Calculated properties

crystal & symmetry & system & theory & remark & result \\
\hline
SiO$_2$/Si(001) (model 2) & - & O atom (bonded to 2 Si at 1.64 Å with an angle of 158°; 3.9 Å from the defect's centre; 2.5 Å into the amorphous SiO2 from the interface) at a regular Si-Si bond with added H and OH (charge 0; 0.6 Å into the Si from the interface) in a stack & HSE06 ΔSCF & atoms' shifts narrowly missed their lab check; one small model of the interface & core-level O 1s binding-energy shift (relative to the same atom without the defect) 0.30 eV \\
titanium(III) nitride & Fm-3m, No. 225 & A step, running along a close-packed direction and exposing a square microfacet, on N-terminated (111) terraces, unreconstructed single-layer step, vicinal (113) surface, terrace width 4.3 Å, second most stable edge termination in PBEsol at mid-range chemical potentials, lowest-coordinated atom Ti (CN 3), deficit of 1.3 N atoms per period relative to bulk and terraces & RPBE on rescaled PBEsol geometries & the same calculation in r2SCAN+rVV10 missed its lab check; the unreconstructed terrace may be unstable against steps & step formation energy per period (chemical potentials midway between the pure elements' limits) -257 meV; step formation energy per length (chemical potentials midway between the pure elements' limits) -85.1 meV/Å; step formation energy per period (Ti-rich, at pure Ti's chemical potential) -2303 meV; step formation energy per period (N-rich, at pure N's chemical potential) 1789 meV \\
fcc Rh(111) roughened by a compact island of about half a monolayer of its own atoms & - & simulation cell covering 100 Å² of surface & DFT (r2SCAN) & not checked against measurements & fraction of reflected electrons that keep their in-plane wavevector 0.32; fraction of electrons reflected into another band 0.47 \\
amorphous InGaZnO$_4$ quenched at 270 K/ps & - & Zn atom (bonded to 4 O at 1.87 to 2.03 Å), defect-free, melt-quenched sample 1 & DFT (r2SCAN) & such values missed their lab check; a learned potential made the glass & quadrupole coupling C_Q of ⁶⁷Zn 21.8 MHz; field-gradient asymmetry η 0.67 \\
amorphous Al2O3 with 7.2 OH per nm² & - & surface Al atom (bonded to 5 O, and to I of the adsorbate; 2.0 Å below the adsorbate-free surface's top heavy atom) beside intact adsorbed HfI4, coverage 0.90 per nm² & r2SCAN ΔSCF on r2SCAN+rVV10 geometries & its lab check passed, but had no case like this; one small patch, and a learned potential made the glass; the surface is metastable, as it has a lower form; its calibration, in a metal, may not carry over; a bond of the surface opens & core-level Al 2p3/2 binding energy (from the vacuum level of the adsorbate-free surface, calibrated to one measured line) 79.59 eV \\
solid Mo(C20H30Si)H2 (C20H30Si has SMILES Cc1c(C)c(C)[c-]([Si](C)(C)[c-]2c(C)c(C)c(C)c2C)c1C) & - & molecular solid, P-1, 4 f.u. per primitive cell, assumed isostructural with the tungsten analogue & r2SCAN-D4//rev-vdW-DF2 & the same calculation in rev-vdW-DF2 missed its lab check on differences between like compounds & static sublimation energy (no vibrations) 116.8 kJ/mol; sublimation enthalpy at 298 K (estimated as the static energy minus 2RT) 111.8 kJ/mol; D4 dispersion part of the static sublimation energy 81.7 kJ/mol \\
Ru2Si & Pnma & Si vacancy & RPBE + defect scattering theory & not checked against measurements & residual resistivity in the dilute limit (averaged over directions) 35.1 μΩ cm per at.% \\
an isolated pair of neutral B and Br atoms & - & lowest electronic state found, relative to the separate atoms & scalar-relativistic Hartree-Fock & not checked against measurements & interaction energy (0.125 Å apart) 8363.4 eV; interaction energy (0.15 Å apart) 6034.1 eV; interaction energy (0.2 Å apart) 3450.1 eV; interaction energy (0.25 Å apart) 2186.9 eV; interaction energy (0.3 Å apart) 1499.5 eV; interaction energy (0.35 Å apart) 1067.1 eV \\